{"formula": "bare TiO₂ rutile (110) surface", "case": "surface O atom (bonded to 2 Ti, and to In of the adsorbate; level with the adsorbate-free surface's top heavy atom; one of 2 alike) beside the adsorbed product of the step InMe3 → InMe2* + Me*, 0.87 nm⁻² coverage", "xc": "PBEsol ΔSCF on r2SCAN+rVV10 geometries", "remark": "its lab check passed, but had no case like this; the product may have lower forms", "O 1s core ionization energy (relative to the vacuum level of the surface with no adsorbate, calibrated using one experimental peak) [eV]": 535.76, "ΔBE(O 1s) vs. the substrate peak [eV]": -0.35}